r²SCAN run on YPd3Au2 (Cmmm, No. 65) finished: ε1 at 633 nm = 2.9, imaginary permittivity ε″ at 633 nm = 17
r²SCAN run on Cr3FeB2 (Fmm2) finished: Fe magnetic moment = 2.00 μ_B
HSE run on C2H8AuBrN4S2 (C2/c, No. 15) finished: theoretical bandgap = 3.83 eV
r²SCAN run on LaMgGa2 (Pnma, No. 62) finished: E_f = -0.60 eV per atom
r2SCAN+rVV10 run on C16H14N8S2 (P21/c, No. 14) finished: hole effective mass at 21 degrees from the crystallographic c direction = 2.6 m_0, effective mass of holes in the b direction = 5.2 m_0, effective mass of holes in a direction inclined at 7° to [101] = 8.2 m_0
r2SCAN+U+rVV10 run on C7H9CoNO7 (P-1, No. 2) finished: magnetization = 0.16 T
r2SCAN+rVV10 run on La5As4Te (Immm, No. 71) finished: resistivity–mean free path product along the worst axis = 52.4 ×10⁻¹⁶ Ω m²
r²SCAN run on Nb12ZnGa3 (Pmmm, No. 47) finished: C_abs/V of a small sphere in water (400–700 nm) = 11 μm²/μm³, C_abs/V of a small sphere in water (700–1350 nm) = 4.5 μm²/μm³
r2SCAN+rVV10 run on Sc(NO3)3 (P21/c, No. 14) finished: electron effective mass along b = 2.2 m_0, me*[001] = 4.0 m_0
r2SCAN+U run on RbNi(SO3)2 (R-3, No. 148) finished: mean atomic volume = 15.0 Å^3/atom
r²SCAN run on LuAgSn (P-62m, No. 189) finished: C_abs/V of a small sphere in water (400–700 nm) = 11 μm²/μm³, C_abs/V of a small sphere in water (700–1350 nm) = 3.7 μm²/μm³
HSE run on Ca5GeBi2 (Pnma) finished: theoretical bandgap = 0.58 eV
r²SCAN run on BaZnIn (P63/mmc, No. 194) finished: interband contribution to ε2 at 0.5 eV = 50, interband contribution to ε2 at 0.75 eV = 55, interband contribution to ε2 at 1 eV = 32, interband contribution to ε2 at 1.25 eV = 27, interband contribution to ε2 at 1.5 eV = 25, interband contribution to ε2 at 2 eV = 8.8
r²SCAN run on MgNiRh2C (P4/mmm) finished: C11 = 398 GPa, C12 = 136 GPa, C13 = 121 GPa, C33 = 340 GPa, C44 = 74.9 GPa, C66 = 96.9 GPa
r²SCAN run on LaNi2Au3 (Imm2, No. 44) finished: theoretical band gap in the presence of spin-orbit coupling = 0.00 eV
r²SCAN run on LaNbGe (I4/mmm, No. 139) finished: shortest Nb–Ge bond length = 2.79 angstrom, shortest La–Ge bond length = 3.08 angstrom
r2SCAN+U+rVV10 run on MnSO3·3H2O (P21/c, No. 14) finished: manganese 3d occupation number per atom = 5.2, Mn 3d-band center vs. VBM (occupied states) = -1.91 eV, hydrogen 1s occupation number per atom = 0.4, H 1s-band center vs. VBM (occupied states) = -8.09 eV, sulfur 3p occupation number per atom = 2.1, S 3p-band center vs. VBM (occupied states) = -5.50 eV
r2SCAN+rVV10 run on TiSeO3F2 (P21/c) finished: titanium 3d occupation number per atom = 1.9, Ti 3d-band center vs. VBM (occupied states) = -3.56 eV, selenium 4p occupation number per atom = 2.0, Se 4p-band center vs. VBM (occupied states) = -4.63 eV, oxygen 2p occupation number per atom = 4.8, O 2p-band center vs. VBM (occupied states) = -2.44 eV
r²SCAN run on CaNi2Cu (R-3m, No. 166) finished: theoretical bandgap = 0.00 eV
r²SCAN run on YAgSe2 (Cm, No. 8) finished: hole effective mass along [001] = 0.29 m_0, effective mass of holes in the b direction = 0.39 m_0, mh* normal to the bc plane = 9.6 m_0
r²SCAN run on Hf3Nb3Sn2 (R32) (remark: metallic, and in good metals electrons carry most of the heat) finished: Pugh's ductility index (B/G) = 7.04, P-wave velocity VP = 3.86 km/s, shear-wave speed cs = 1.33 km/s, Debye velocity = 1.52 km/s, ΘD = 166 K, minimum lattice thermal conductivity = 0.49 W/(m·K)
r²SCAN run on SrAg2Zn3 (P6/mmm, No. 191) finished: E_f = -0.22 eV per atom
r²SCAN run on Fr2AmO2F4 (C2/m, No. 12) finished: magnetization = 0.18 T
r2SCAN+rVV10 run on SiP (R3m, No. 160) finished: incompressibility = 42 GPa
HSE run on MgPt3O8 (R-3m, No. 166) finished: theoretical bandgap = 0.00 eV
r2SCAN+U+rVV10 run on Zn2MnI6 (C2/m, No. 12) finished: electron effective mass along b = 0.26 m_0, me*[001] = 0.49 m_0, electron effective mass perpendicular to the bc plane = 1.4 m_0
r2SCAN+U run on RbLa2CoO5 (P4/mbm, No. 127) finished: me* = 26.00 m_0
r²SCAN run on PtAu5Zn6 (Immm, No. 71) finished: mean Bader atomic volume of platinum = 19.8 Å³, mean Bader atomic volume of gold = 19.7 Å³, mean Bader atomic volume of zinc = 11.1 Å³
r²SCAN run on Sr2GeAsN (P21/m, No. 11) finished: me* = 0.28 m_0
r2SCAN+rVV10 run on NaBaAs2 (Pnma) finished: resistivity–mean free path product along the worst axis = 290 ×10⁻¹⁶ Ω m²
r2SCAN+rVV10 run on Cs3PaTe8 (I-42m) finished: theoretical bandgap = 1.02 eV
r²SCAN run on TaFe4Sn (F-43m) finished: L* value = 80, CIE 1976 a* coordinate = -2, colour coordinate b* = 5, C* value in CIELAB color space = 5